LuGeF7 (P63/m) was studied in r2SCAN meta-GGA, where its net magnetic moment equals 0.00 μB per atom. TiMoB4 (P6/mmm) was studied in r2SCAN meta-GGA, where its net magnetic moment equals 0.00 μB per atom. Within r2SCAN meta-GGA, LuZrGe (I4/mmm) is found to have a net magnetic moment of 0.00 μB per atom. Ac2GeCl2 (P-3m1) was studied in r2SCAN+rVV10, where its net magnetic moment equals 0.00 μB per atom. Within HSE06 hybrid DFT, LaTaO4 (Cmc21) is found to have a net magnetic moment of 0.00 μB per atom. Sc(CN2)F (Pmmm) was studied in r2SCAN meta-GGA, where its net magnetic moment equals 0.00 μB per atom. Within DFT (PBEsol), LiTi2Zn2Al (P4/mmm) is found to have a net magnetic moment of 0.00 μB per atom. Within r2SCAN+D4, ordered Si3I0.5Br0.5 (P2/m) is found to have a net magnetic moment of 0.00 μB per atom. Within DFT (PBEsol), KCuAu2S2 (P2_1/m) is found to have a net magnetic moment of 0.00 μB per atom. Zr2B2S (P-6m2) was studied in r2SCAN+rVV10, where its net magnetic moment equals 0.00 μB per atom. 4H-SnSe2 was studied in HSE06+D3, where its net magnetic moment equals 0.00 μB per atom. Ba2Be(PO4)2 (Pc) was studied in r2SCAN meta-GGA, where its net magnetic moment equals 0.00 μB per atom. BaPd4As4 (I4/m) was studied in r2SCAN meta-GGA, where its net magnetic moment equals 0.00 μB per atom. Rb2Cd2Si2O7 (P-31m) was studied in r2SCAN meta-GGA, where its net magnetic moment equals 0.00 μB per atom. Cs2LiInBi2 (Ibam) was studied in r2SCAN+rVV10, where its net magnetic moment equals 0.00 μB per atom. Within r2SCAN meta-GGA, SnWO4 (C2/c) is found to have a net magnetic moment of 0.00 μB per atom.